When Hg$_{2}$BiCl [R3m] is calculated with GGA-PBE, the ΔH$_{f}$ is -0.2 eV atom⁻¹.